Q: What does r²SCAN give for Heusler Ni2MnSn?
A: The density is 8.86 g/cc, the ΔE vs. competing phases is 10 meV/atom, the cohesive energy is 4.19 eV/atom and the N(EF) is 0.50 per eV per atom.